Computed values

compound & symmetry & system & method & remark & result \\
\hline
MnFe3Pt4Ni8 & Pmm2 & Au_{Pt} (site 2 of 4), 12.5% Au & GGA-PBEsol & - & lattice constant a 3.648 Å; lattice constant b 3.642 Å; lattice constant c 14.55 Å; mean distance from the doped site to its 12 nearest neighbours 2.630 Å; change in volume per atom 0.543 % \\
MgY2Pd3Al4 & P-4m2 & Pt_{Pd} (8-fold site), 1 in 12 & PET-OMat-S (machine-learned potential) & - & substitution energy -0.60 eV \\
Y2ZnIn & - & (110)-oriented film, about 8 Å thick, with Cd for the outermost In & HSE & - & theoretical band gap 0.00 eV \\
Au2Zn2In & P4/mbm & (100) surface, 3.9 Å film & r²SCAN & - & density of states within about 0.2 eV of the Fermi level 0.335 states/eV per atom \\
potassium tetrachloroferrate(III) (KFeCl4) & P21/c & (0 0 1) facet, 14.6 Å film & r²SCAN+rVV10 & - & electron affinity 5.63 eV \\
AsP & P21/m & Pb_{As}, 1 in 16 & rVV10 & - & density of states within about 0.4 eV of the Fermi level 0.159 states/eV per atom \\
CoAl5 & P-3m1 & Ga_{Al} (site 2 of 3), 1 in 20 & r²SCAN & doubtful & substitution energy 0.30 eV \\
AlPS3Se & P1 & - & LDA & - & theoretical widest gap near the Fermi level 1.877 eV; theoretical gap between filled and empty levels 1.877 eV \\